Calculations on gaseous GaCl2(iPr-amd)⁺ (doublet, cation of: dichloro(N,N'-diisopropylacetamidinato)gallium) with ωB97X-D3(BJ) yield a ZPE of 6.748 eV.
With LAK on r2SCAN geometries, we obtain for an In atom (neighbours O at 2.07, 2.09, 2.11, 2.20 and 2.23 Å; nearest metal In at 3.21 Å; 5.32 Å from the defect) at an O vacancy holding one H (charge 0; as H on metal; the missing O was bonded to 2 In and 2 Zn; nearest metals Zn at 2.0 Å, In at 2.1 Å, In at 2.1 Å, Zn at 3.2 Å and Zn at 3.5 Å) in amorphous 5:1:3 indium-gallium-zinc oxide (remark: not checked against measurements; a learned potential made the glass; it may ionize in a larger cell; the isotropic part lacks core polarization; this form is never the stable one in HSE06) an isotropic hyperfine interaction with the indium-115 nucleus of 75.5 MHz, a ¹¹⁵In A-tensor principal value (smallest by absolute value) of 72.7 MHz, an intermediate-magnitude principal value of the ¹¹⁵In hyperfine tensor of 73.0 MHz and a principal value of A(¹¹⁵In) with the largest magnitude of 80.7 MHz.
Calculations on a gain peak (mostly the O-H stretch of hydrogen-bonded OH bonded to two Al) in the infrared difference spectrum (after less before, reacting groups only, field normal to the surface, 20 cm-1 line width) of the step O-SiMe3* + TiCl4 → O-TiCl3* + SiMe3Cl (earlier: SiMe3(NMe2) binds at O-H and loses NMe2 as HNMe2) on hydroxyl-terminated α-Al2O3(0001) (15.3 μ-OH/nm²) (1.4 nm² cell) with r2SCAN+rVV10 (remark: not checked against measurements; the product may have lower forms) yield an IR band strength gained per cell, quoted for a single line with the same peak height of 78 km/mol.
With HSE06 on r2SCAN+rVV10 geometries, we obtain for 2H-WS2 (P63/mmc) with a substitutional Mo_W density of 7.7×10²⁰ cm⁻³ (4.17% of the W sublattice) (bulk layered crystal, periodic array of neutral dopants, at the undoped r2SCAN+rVV10 lattice, no spin-orbit coupling) (remark: not checked against measurements) an electron–dopant coupling strength (RMS matrix element × cell volume, Δk = 0.66 Å⁻¹, 0.00 eV from the CB edge) of 11 eV Å³.
With DD-r2SCAN, we obtain for a Bi_Si-v_Si pair in Si (in its lowest form at each charge) (remark: the spin is unsure) a (+1/0) defect level above the top of the valence band of 0.14 eV, a shift per unit pressure of the (+1/0) defect level measured from the valence band edge, ET − EV of -1 meV/GPa and a pressure coefficient of EC − ε(+1/0) of -16 meV/GPa.
With DD-r2SCAN, we obtain for the v_Zr defect in ZrSiO4 (#141) (net spin 1 μB at charge -1 and 0 μB at charge -2) (remark: one charge is never the lowest (negative U); such values missed their lab check) a vertical emission energy for recombination of a conduction band electron with the defect in charge state -1 of 3.80 eV, a vertical absorption energy for exciting an electron from the defect at charge -2 to the conduction band of 6.88 eV, a classical (Franck-Condon) emission energy for radiative hole capture at charge -2 of 0.80 eV and a vertical photoionization energy for hole emission from charge state -1 of 3.88 eV.
Calculations on CF3C(O)O adsorbed on O-precovered Ir(111) with 5.8 O atoms per nm² (1.03 nm² cell) with r2SCAN+rVV10//rev-vdW-DF2 (remark: the same calculation in rev-vdW-DF2 missed its lab check on clean surfaces) yield a formation energy referenced to gas-phase H2O, CH4, HF and H2 of 3.90 eV and a ΔE_ads relative to the clean surface (positive = weaker adsorption) of 0.05 eV.
Calculations on outward diffusion of Cl at the Ni-terminated δ-Ni2Si(100) surface (axes b < a < c, 1.9 Cl atoms/nm², from its most stable site 2.15 to 4.3 Å deep to that on the surface) with r2SCAN+rVV10 on rescaled rev-vdW-DF2 geometries (remark: not checked against measurements; a whole plane shifted sideways, so it may depend on the slab's size; metastable, as a structure with a displaced host atom lies over 1 eV lower; the saddle leads to a state with a displaced host atom; not the effective barrier, as the route passes a lower minimum that would trap the atom) yield an ETS − EIS without zero-point energy of 0.00 eV.
With r2SCAN-D4//ωB97X-D3(BJ), we obtain for the gas-phase ion-pair formation e⁻ + SiCl2(NMe2)2 → SiCl2(NMe2)⁻ + NMe2⁺ (rearranged) + e⁻ (remark: not checked against measurements) a thermochemical threshold at 0 K of 7.72 eV.
Calculations on the exchange reaction WBr5(g) + SiH2Cl2(g) → WHBr4(g) + SiHBrCl2(g) with PBE0-D3(BJ)//ωB97X-D3(BJ) (remark: not checked against measurements; strong spin-orbit coupling is left out) yield a ΔH_rxn at 298 K of -11.0 kJ/mol.
With LDA on r2SCAN+rVV10 geometries, we obtain for a shorted capacitor of polar (Pca21) Hf0.5Zr0.5O2 (111) between Rh(111) electrodes (6 cation planes thick, ordered alloy, fcc Rh strained to fit the film, abrupt single-domain model, polarization counted from cubic fluorite, with 1/2 O removed for each outermost cation at its top interface, polarized toward the top interface) (remark: not checked against measurements) a Φn(top interface) − Φn(stoichiometric top interface) of -0.26 eV.
With PBE0-D3(BJ)//ωB97X-D3(BJ), we obtain for the gas-phase dissociative electron attachment e⁻ + NbCl5(NMe3) → NbCl4(NMe3) + Cl⁻ (remark: not checked against measurements) a thermochemical threshold at 0 K of -0.80 eV.
With LAK on r2SCAN geometries, we obtain for an In atom (with a share of the trapped electrons; neighbours O at 2.15, 2.17, 2.18 and 2.23 Å; nearest metal In at 2.96 Å; 3.28 Å from the defect) at interstitial H (charge -1; as a hydroxyl; nearest metals Ga at 2.4 Å, In at 2.5 Å, In at 2.6 Å, Ga at 3.1 Å and In at 3.2 Å) in In-Ga-O in the amorphous phase (In:Ga at. ratio 1:1) (remark: such values missed their lab check, which had only other elements; a learned potential made the glass; metals trap two of the electrons, and in HSE06 such forms are almost never as stable as charge +1; includes a lasting rearrangement of the glass) a C_Q(¹¹⁵In) of 187 MHz and a quadrupolar asymmetry of 0.33.
With HSE06 ΔSCF on r2SCAN+rVV10 geometries, we obtain for a surface O atom (bonded to Si, and to Sb of the adsorbate; 0.4 Å below the adsorbate-free surface's top heavy atom) beside the adsorbed product of the step O-Sb(NMe2)2* + H2S → O-Sb(NMe2)(SH)* + HNMe2 (earlier: Sb(NMe2)3 binds at O-H and loses NMe2 as HNMe2) on (101)-oriented α-cristobalite SiO2 with a single-silanol surface concentration of 4.9 × 10¹⁴ cm⁻² (coverage 0.61 per nm²) (remark: its lab check passed, but had no case like this; the product may have lower forms; less sure, as electrons probably drifted into a level that the hole pulls down) an O 1s core ionization energy (relative to the vacuum level of the surface with no adsorbate, calibrated using one experimental peak) of 536.80 eV and a ΔBE(O 1s) vs. the substrate peak of -1.15 eV.
Calculations on one impact of a neutral 25 eV Br atom on β-Si3N4(0001) (clean, reconstructed surface) (incident along the normal, on a line that passes 1.78 Å from N 0.8 Å below the top and 0.46 Å from Si 1.9 Å below the top, slab at 0 K) with PBEsol on r2SCAN geometries (remark: not checked against measurements; a longer run might end differently; one trajectory, not a mean) yield a lasting energy change of the relaxed slab holding the Br and whatever left it, at rest, relative to the untouched slab and the free projectile of -1.75 eV.
Calculations on the ligand transfer F* + Sn(acac)2 → acac* + SnF(acac), which hands acac to the added Hf atom (originally bonded to 6 F) on HfF4(100) with an extra HfF4 formula unit (1.52 nm² cell) with ωB97M-V//r2SCAN+rVV10 (remark: not checked against measurements) yield a reactant adsorption energy before reaction (negative means binding) of -1.75 eV, a ΔEr from isolated reactants to desorbed products of -1.06 eV, a reaction energy from the separated reactants to the adsorbed products, before desorption of -2.60 eV, a desorption energy of the gaseous reaction product of 1.54 eV and an E_rxn for the most stable form of the surface found, isolated reactants to isolated products of -1.27 eV.